Calculated properties

r²SCAN+rVV10 with HSE06 band edges predicts that BeSe (100) on BeTe (110) has a VBO (BeSe relative to BeTe) of -1.05 eV and a CBO (BeSe relative to BeTe) of -0.0942 eV.
r²SCAN+rVV10 gives BiOCl (001) deposited on V2MoO8 (100) an ideal work of separation of 0.352 J/m2, a minimum distance across the interface d_min of 2.70 angstrom and an interface dipole barrier of -1.10 eV.
r²SCAN+rVV10 gives ZrSi (001) deposited on AlN (11-20), lattice match 2 a minimum distance across the interface d_min of 1.87 angstrom and an interface dipole barrier of -0.0277 eV.
DFT (PBEsol) gives Sc3AlO2 (space group P6_3/mmc, no. 194) an incompressibility of 132 GPa.
r²SCAN+rVV10 with HSE06 band edges gives SrTiO3 (100) on BiOI (001) a VBO (SrTiO3 relative to BiOI) of 0.569 eV and a CBO (SrTiO3 relative to BiOI) of 1.89 eV.
r²SCAN+rVV10 gives P-3m1 TiTe2(0001) on Fm-3m CsH(100) (remark: this method failed a lab check: work of separation) an ideal work of separation of 0.298 J/m2.
r²SCAN+rVV10 predicts that YGe (010) deposited on rhombohedral BaTiO3 (11-20) has a minimum distance across the interface d_min of 2.10 angstrom and an interface dipole barrier of -1.00 eV.
r²SCAN+rVV10 with HSE06 band edges gives MgO (100) on NaRhO2 (10-11) a VBO (MgO relative to NaRhO2) of -1.57 eV and a CBO (MgO relative to NaRhO2) of 1.88 eV.